DFT results

[r²SCAN] monoclinic PdRhTiSe4 (space group #8): intraband plasma frequency = 2.70 eV, root-mean-square Fermi velocity = 3.17 ×10⁵ m/s, product of resistivity and mean free path = 23.4 ×10⁻¹⁶ Ω m², ωp,min = 2.04 eV, plasma frequency along the direction where it is highest = 3.06 eV, ρλ product along the best axis = 20.1 ×10⁻¹⁶ Ω m²